Calculated properties

| Formula | Space group | Theory | Formation energy [eV per atom] |
|---|---|---|---|
| Nd3TaO7 | Cmcm | r2SCAN | -3.58 |
| ordered YTe0.75Se0.25 | #166 | r2SCAN+rVV10 | -1.67 |
| HfLa3As4 | #65 | r2SCAN+rVV10 | -1.61 |
| WKRb2S4 | #82 | r2SCAN+rVV10 | -1.08 |
| Na3La2ScTe6 | C2/m | r2SCAN+rVV10 | -1.55 |
| Cr2AgYO8 | #119 | r2SCAN | -2.10 |
| ordered SrZr0.5Ti0.5O3 | #99 | r2SCAN | -3.48 |
| InRu5Sc4 | #123 | r2SCAN | -0.45 |
| Ti2MoPd | P4/mmm | r2SCAN | -0.43 |
| Ca2CdOsO6 | R3 | r2SCAN | -2.05 |
| Al16Fe3Y4 | #123 | r2SCAN | -0.38 |
| Ti4PdBi | C2/m | r2SCAN | -0.25 |
| Tm2CdS4 | Fd-3m | r2SCAN | -1.97 |
| Zr6GeBi2 | #189 | r2SCAN | -0.59 |
| CaB8O11(OH)4 | P21 | r2SCAN | -2.36 |
| RhNi2Ge | #69 | r2SCAN | -0.26 |